DFT results

4H-CSi, beryllium-for-silicon substitution neighboring a vanadium-for-silicon substitution, 4H polytype, charge -2, spin 1/2, on the hexagonal site of Si and the quasi-cubic site of Si, about Cs symmetry, nucleus: Si with 4 C at 1.87 to 1.91 Å, 3.21 Å from the atom with the most spin, mean of 2 alike
functional: PBEsol on HSE06 geometries
remark: the isotropic part lacks core polarization
isotropic hyperfine interaction with the ²⁹Si nucleus: -32.5 MHz
²⁹Si dipolar hyperfine coupling T (A∥ = a_iso + 2T): -1.48 MHz

Si-I, Bi_Si-Pt_Si associate, charge 0, spin 1/2, about Cs symmetry, nucleus: Si with 4 Si at 2.35 to 2.36 Å, 3.47 Å from the atom with the most spin
functional: DD-PBE0 on HSE06 geometries
remark: the ground state is unsure; the isotropic part lacks core polarization
isotropic hyperfine interaction with the ²⁹Si nucleus: -18.6 MHz
²⁹Si dipolar hyperfine coupling T (A∥ = a_iso + 2T): -2.93 MHz